| compound | symmetry | theory | result |
|---|---|---|---|
| HgK2SnTe4 | I-42m, no. 121 | r²SCAN+rVV10 | nearest-neighbour bond length d(Sn–Te) 2.78 Å; nearest-neighbour bond length d(Hg–Te) 2.89 Å; nearest-neighbour bond length d(K–Te) 3.61 Å |
| WS2 | P-6m2 | r²SCAN+rVV10 | occupation n_5d per W atom 4.9; centre of gravity of the occupied W 5d states with respect to the top of the valence band -3.74 eV; occupation n_3p per S atom 4.3; centre of gravity of the occupied S 3p states with respect to the top of the valence band -3.96 eV |
| AlAu2Y6 | Immm, no. 71 | r2SCAN | CIELAB lightness 78; CIELAB red-green coordinate a* 2; CIELAB b* 5; C* value in CIELAB color space 5 |
| α-lithium orthoborate | - | r2SCAN | rate of change of the band gap with pressure 92.8 meV/GPa; calculated derivative of the band gap with respect to ln V -7.17 eV; calculated change in the smallest direct energy gap per unit volumetric strain -7.19 eV; K 77.2 GPa |
| GaHfPt | P-62m, no. 189 | r2SCAN | real relative permittivity (n² − k²) at 633 nm 16; ε″(633 nm) 20 |
| BaMnO7P2 | P2_1/c, no. 14 | r²SCAN+U | average volume of barium atoms by Bader partitioning 24.0 Å³; average volume of manganese atoms by Bader partitioning 11.4 Å³; average volume of phosphorus atoms by Bader partitioning 2.8 Å³; average volume of oxygen atoms by Bader partitioning 16.0 Å³ |
| ScHfZnGa | P4mm | r2SCAN | ε″ (interband, 0.5 eV) 43; ε″ (interband, 0.75 eV) 27; ε″ (interband, 1 eV) 21; ε″ (interband, 1.25 eV) 27; ε″ (interband, 1.5 eV) 38; ε″ (interband, 2 eV) 31 |
| AuBa2F2Te2 | P-4m2, no. 115 | r²SCAN+rVV10 | G-modulus 20.9 GPa; elastic modulus 55.0 GPa; Poisson ratio (ν) 0.32; mass per unit volume 6.95 g/cm3; K 47.3 GPa; universal anisotropy index A^U 1.4 |
| ordered Sr0.5Ca0.5Bi2 | Pm, no. 6 | r²SCAN+rVV10 | G-modulus 19.9 GPa; elastic modulus 50.9 GPa; Poisson ratio (ν) 0.28; mass per unit volume 8.34 g/cm3; K 36.3 GPa; universal anisotropy index A^U 0.77 |
| InMg3Ni2 | Fd-3m, no. 227 | r2SCAN | real relative permittivity (n² − k²) at 633 nm -13; ε″(633 nm) 25 |
| GdH3NiO7S | Pnma, no. 62 | HSE06 | calculated E_g (direct) 5.65 eV |
| Br6CaCs2V | R-3m, no. 166 | r²SCAN+U+rVV10 | splitting between the top valence band and the next same-spin band 0.00 eV |
| Ba2O5Y2 | C2/m, no. 12 | r2SCAN | rate of change of the band gap with pressure -10.3 meV/GPa; calculated derivative of the band gap with respect to ln V 1.09 eV; calculated change in the smallest direct energy gap per unit volumetric strain 1.08 eV; K 106 GPa |
| BaGeSr | Pnma, no. 62 | r2SCAN | calculated E_g (direct) 0.19 eV |
| SrPtSi | P213 | r2SCAN | reflection dip wavelength λ_dip 520 nm; reflectance at the dip 46 % |
| AuS3ScSn | Pnma, no. 62 | r2SCAN | calculated bandgap energy 0.34 eV |
| AlNi2Tb2 | Immm, no. 71 | r2SCAN | terbium 5d density of states at the Fermi energy per eV per terbium atom 0.53; nickel 3d density of states at the Fermi energy per eV per nickel atom 0.45; aluminum 3p density of states at the Fermi energy per eV per aluminum atom 0.60 |
| Ba5Rh3 | P6_3/mcm, no. 193 | r2SCAN | ΔE_f -0.16 eV/atom |
| Al2CuMnRh2Ti2 | P-4m2, no. 115 | r2SCAN | ε″ (interband, 0.5 eV) 37; ε″ (interband, 0.75 eV) 24; ε″ (interband, 1 eV) 20; ε″ (interband, 1.25 eV) 22; ε″ (interband, 1.5 eV) 22; ε″ (interband, 2 eV) 28 |
| Ba2N3Ta | Cmce, no. 64 | r2SCAN | volume 20.4 A^3/atom |
| C3CdN3RbS3 | P2_1/c, no. 14 | r2SCAN | principal component of the electric field gradient at the rubidium site -2.00 ×10²¹ V/m²; EFG asymmetry (Rb) 0.72; size of the Rb NMR quadrupolar coupling C_Q 6.44 MHz; highest pure quadrupole resonance frequency of rubidium 3.49 MHz |
| Ir5B4 | P63/mmc | r2SCAN | ΔE_f -0.21 eV/atom |
| BaPd3Al2 | P6/mmm | r2SCAN | volume 19.3 A^3/atom |
| F6Rb3Ti | P-1, no. 2 | r²SCAN+U | ΔE_f -3.33 eV/atom |
| Y4Mg | I4/mmm | r2SCAN | occupation n_4d per Y atom 2.2; mean energy of the filled yttrium 4d states measured from the Fermi level -0.91 eV |
| Al2Gd6GeS14 | P3, no. 143 | r2SCAN | occupation n_4p per Ge atom 2.2; occupation n_3p per S atom 4.7; centre of gravity of the occupied S 3p states with respect to the top of the valence band -2.12 eV |
| Au2Ca8Pd | C2/m, no. 12 | r2SCAN | volume 30.2 A^3/atom |
| Au2CuLa2 | C2/m, no. 12 | r2SCAN | calculated bandgap energy 0.00 eV |
| Li2VBr2Cl2 | Cmmm | r²SCAN+U | electron band mass 4.00 m_0 |
| NiPbSc | P-62m, no. 189 | r2SCAN | reflectance at a wavelength of 450 nm 55 %; reflectance at a wavelength of 550 nm 52 %; reflectance at a wavelength of 633 nm 50 %; reflectance at a wavelength of 650 nm 51 % |
| KO4PrTi | P4/nmm, no. 129 | r2SCAN | nearest-neighbour bond length d(Ti–O) 1.74 Å; nearest-neighbour bond length d(Pr–O) 2.35 Å; nearest-neighbour bond length d(K–O) 2.71 Å |
| C4Cl2K2N4Pt | P2_1/c, no. 14 | r2SCAN | electron DOS effective mass 2.8 m_0; effective density of states for electrons at T = 300 K 1.2e+20 per cm³; energy difference between the first and second conduction bands 0.09 eV; hole effective mass m_h* 3.8 m_0; hole density-of-states effective mass 6.0 m_0; valence band effective density of states N_v at 300 K 3.7e+20 per cm³ |